Simulation summary

Formula, Symmetry, Method, Remark, Result
orthorhombic Nb2PS, Pmm2, DFT-r2SCAN, -, volumetric mass density 6.53 g/cc; energy above the convex hull of competing phases 26 meV/atom; cohesive energy of the solid 5.94 eV atom⁻¹; N(EF) 0.50 per eV per atom
Sr3Ir on a-ZrO2, -, DFT-r2SCAN, a learned potential made the glass, vacuum WF of the gate electrode with the dielectric removed 2.62 eV